orthorhombic ZnCaSrP2 (space group Cmc2_1), strontium vacancy, in the growth that favours it most by r2SCAN with HSE06 band edges -> formation energy with Fermi level in mid gap 2.27 eV
monoclinic ordered CaI1.5Cl0.5 (space group C2/m) by HSE06 hybrid DFT -> calculated layer band gap 5.10 eV
orthorhombic Al2MgO4 (space group Cmcm), silicon substituting for aluminum by r2SCAN with HSE06 band edges -> unpaired electrons (charge +1) 0.00, unpaired electrons (charge 0) 1, unpaired electrons (charge -1) 0.00
orthorhombic Cu2Ti (space group Cmcm), (1 0 0) facet, Cu termination above Ti by r2SCAN meta-GGA -> work function 4.80 eV